Computed values

Formula & Space group & System & Theory & Remark & Result \\
\hline
LaSc2NO2 & P-3m1 & (11-20) surface, 4.8 Å film & r2SCAN & - & density of states within about 0.2 eV of the Fermi level 0.489 states/eV per atom \\
Y2Rh3Si & P63/mmc & (10-10) surface, 9.5 Å film & HSE06 & - & density of states within about 0.2 eV of the Fermi level 0.465 states/eV per atom \\
Co₂Ni₂Cu & - & (10-10) film, thickness ≈ 8 Å, indices referred to the ordered cell & HSE06 & - & density of states within about 0.2 eV of the Fermi level 0.245 states/eV per atom; spin polarisation near the Fermi level -10.39 %; largest spin moment on one atom 2.220 μB \\
Hf6AuAs2 & P-62m & - & HSE06 & - & density of states within about 0.2 eV of the Fermi level 0.437 states/eV per atom \\
tetragonal Mn₂NiAl₃ (110) surface & P4/mmm & 5.9 Å thick film & WC & - & density of states within about 0.2 eV of the Fermi level 0.671 states/eV per atom; largest spin moment on one atom 3.612 μB \\
PdTe5 & P2/m & - & HSE06 & - & density of states within about 0.2 eV of the Fermi level 0.323 states/eV per atom \\
hexagonal aluminum diboride (AlB₂) & P6/mmm & (112̄0) slab, 9.0 Å thick film & r2SCAN+D3(BJ) & - & density of states within about 0.2 eV of the Fermi level 0.196 states/eV per atom \\
orthorhombic Ag₂Cu₇Al₃ (010) surface & Imm2 & 11.1 Å thick film & PBEsol & doubtful & density of states within about 0.2 eV of the Fermi level 0.301 states/eV per atom \\